Calculated properties

When orthorhombic Mn3Al2B2 [Cmmm, #65] is calculated with mTASK, the magnetic moment per atom is 1.19 Bohr magnetons per atom.
When tetragonal SrNiSi3 [I4mm, #107] is calculated with MGGAC, the DOS within ~0.2 eV of EF is 0.305 states/eV per atom.
When Se substituting for S in Rb2Zn3S4 [Ibam] (1 in 16) is calculated with PBEsol, the substitutional energy is 0.27 eV.
When a neutral La antisite on the Ca site in tetragonal CaLa2Zn [P4/mmm, #123] (32-atom supercell) is calculated with AM05, the DOS within ~0.4 eV of EF is 1.261 states/eV per atom.
When 2H-niobium disulphide [P63/mmc, #194] is calculated with r2SCAN+rVV10, the DOS within ~0.4 eV of EF is 0.690 states/eV per atom.
We ran HSE06 on the (110) face of tetragonal Fe2CoPtNi2 [P4mm, #99] (slab thickness = 3.6 Å) and found that its DOS within ~0.2 eV of EF is 0.267 states/eV per atom, its spin polarisation near the Fermi level is -21.21 % and its largest atomic spin magnetic moment is 3.299 Bohr magnetons.
When the (110) face of tetragonal Sc2HfIn3 [P4/mmm, #123] (slab thickness = 6.7 Å) is calculated with MACE-MPA-0 (machine-learned potential), the surface energy per unit area is 1.07 J m-2.
When orthorhombic Ta2Ti3C5 [Immm, #71] is calculated with r2SCAN, the calculated band gap is 0.00 eV.
When Pb at the Ga position in tetragonal Ni2AuGa [P4/mmm, #123] (substitution level 1/8) is calculated with r2SCAN (remark: doubtful: the average over energy may be far from the value at the Fermi level itself, and can even change the other way), the DOS within ~0.4 eV of EF is 0.452 states/eV per atom.
We ran r2SCAN on Ni9AlGe2 [P4/mmm] and found that its DOS within ~0.4 eV of EF is 0.599 states/eV per atom, its spin polarisation near the Fermi level is -32.15 % and its largest atomic spin magnetic moment is 0.345 Bohr magnetons.
When the (001) surface of RbSbS2 [P-1] (11.5 Å film) is calculated with r2SCAN+SOC (remark: doubtful: it includes the strain energy of another functional's geometry), the surface energy per unit area is 0.15 J m-2.
We ran PBEsol on the (100) surface of ZrNb2C2 [Immm] (9.7 Å film) and found that its vacuum work function is 3.51 eV.